B_Ga in corundum-type gallium oxide (charge q = 0, with off-site relaxation of B, n_def = 1×10²⁰ cm⁻³, avg. over directions) was studied in HSE06 (partly with r²SCAN force constants) + T-matrix and Boltzmann transport (remark: the same calculation in r2SCAN missed its lab check; the change in the bonds probably reaches beyond the atoms calculated), where its reduction of the lattice thermal conductivity at 300 K equals 16 % and its added thermal resistivity at 300 K equals 13 m K/kW. Within r²SCAN + T-matrix and Boltzmann transport, Mn_Si in 4H-silicon carbide in P63mc, No. 186 (4H structure, k site of the Si sublattice, defect charge -2, 5 unpaired spins, 1E20 defects/cm3, scattering by free electrons and holes omitted, mean over crystal directions) (remark: this method missed its lab check on dopants that give free carriers; the defect's scattering is probably a little low; leaves out scattering by the defect's spin or reorientation) is found to have a reduction of the lattice thermal conductivity at 300 K of 51 % and an added thermal resistivity at 300 K of 2.4 m K/kW.